DFT results

compound; symmetry; system; theory; result
Y₅FeTe₄; I4/m; -; DFT (PBEsol); cell volume per atom 27.2 Å³/atom
DyNi₂Si₂; I4/mmm; -; DFT (PBEsol); highest spin moment of any atom 4.796 Bohr magnetons
Sr₄Sb₃; I-43d; -; DFT-LDA; density of electronic states g(E) within roughly 0.4 eV on either side of the Fermi level 0.693 states/eV per atom
InGa7Te2Se6; P1; neutral Se vacancy (site 5 of 6), 32-atom cell; GW (G0W0@r2SCAN); "calculated widest DOS gap near the Fermi level EF 1.089 eV; calculated HOMO-LUMO energy gap ΔEHL 1.089 eV"